Calculations on the Sn_Bi defect (site 1 of 2) in trigonal Bi2InSb3Te9 (P3m1) (1 in 6) with optB88-vdW (remark: doubtful: it includes the strain energy of another functional's geometry) yield an energy of substitution of 0.19 eV.
With DFT (PBEsol), we obtain for the Ge_Si defect in cubic Ni7Si (Fm-3m) (1 in 4) an energy of substitution of 0.73 eV.
With PET-OMat-S (machine-learned potential), we obtain for the Au_Sc defect in trigonal Sc2C (discandium carbide) (P-3m1) (1 in 18) an energy of substitution of 1.01 eV.
Calculations on the C_N defect in cubic RbVN2 (Fd-3m) (1 in 16) with HSE06 hybrid DFT (remark: doubtful: the cell's symmetry or starting geometry may have kept it from a lower structure) yield an energy of substitution of 3.56 eV.
Calculations on the As_O defect (site 3 of 5) in triclinic K2MgH4Cr2O10 (P-1) (1 in 20) with DFT (PBEsol) yield an energy of substitution of 5.49 eV.
With AM05, we obtain for the Pd_Cd defect in wurtzite cadmium selenide (P63mc) (1 in 18) (remark: doubtful: it includes the strain energy of another functional's geometry) an energy of substitution of 2.27 eV.
With DFT-LDA, we obtain for Al substituting for Sn in Ag2SnSiTe4 (Fmm2) (1 in 4) (remark: doubtful: it includes the strain energy of another functional's geometry) an energy of substitution of -0.07 eV.
Calculations on Sr substituting for La (8-fold site) in La3Pd2Sn4 (C2/m) (1 in 12) with DFT (PBEsol) yield an energy of substitution of 0.41 eV.